Task: estimate the hybrid DFT (HSE06) result for a Ge-for-Al substitution paired with a Ti-for-Al substitution (Ge_{Al}–Ti_{Al}) in alpha-Al2O3.
Answer: trap level E_t − E_v (2+/+) 3.61 eV, trap depth E_c − E_t (2+/+) 4.49 eV, trap level E_t − E_v (+/-) 5.56 eV, trap depth E_c − E_t (+/-) 2.55 eV, trap level E_t − E_v (-/2-) 6.70 eV and trap depth E_c − E_t (-/2-) 1.41 eV

Q: What does r2SCAN with HSE06 band edges give for a Mg-for-Al substitution (Mg_{Al}) in Ruddlesden-Popper SrLa2Al2O7 (I4/mmm) (growth conditions giving the lowest defect formation energy) (remark: further charges may be stable)?
A: The formation energy (E_F = E_g/2) is -0.29 eV.